N on O's site in amorphous InGaZnO4 of low density (5.53 g/cm³), at an O site originally bonded to Ga at 1.86 Å, Zn at 1.96 Å, In at 2.11 Å
functional: HSE06
remark: a learned potential made the glass; not checked against measurements, and a related check on crystals missed; one site in one model
V_O filling energy per ½N2 (charge 0 vacant, -1 occupied, εF at the CBM, negative if energy is released): 0.01 eV
V_O filling energy per ½N2 (charge +2 vacant, -1 occupied, εF at the CBM, negative if energy is released): -0.14 eV

hydroxylated m-ZrO2(-111) with 4.5 bridging OH/nm², band of the bend of OH bonded to two Zr (one mode per cell) at the reacting site before the step O-H* + SiMe3(NMe2) → O-SiMe3* + HNMe2, 1.3 nm² cell
functional: PBEsol
remark: not checked against measurements
integrated IR absorption intensity per cell, polarised along the surface normal: 5.8 km/mol

heavily germanium-doped GaN (P63mc, 6.25% of the nitrogen replaced, 2.7×10²¹ dopant atoms/cm³), periodic array of neutral dopants, at the undoped r2SCAN lattice, no spin-orbit coupling
functional: TASK on r2SCAN geometries
remark: not checked against measurements; the valence band edge is ill-defined
energy shift on doping of the lowest component of the split valence band maximum in the majority-spin channel: -0.159 eV
spectral weight of the lowest level of the split valence band edge (majority spin): 65 %
doping-induced valence-band-edge shift ΔEv for the second-lowest split component (majority spin): 2.009 eV
spectral weight of the second-lowest VBM-derived level (majority spin): 20 %

gaseous ZnMe(OMe), name: methoxo(methyl)zinc
functional: CCSD(T)//ωB97X-D3(BJ)
remark: not checked against measurements
vertical ionization energy: 9.61 eV
adiabatic IE: 9.24 eV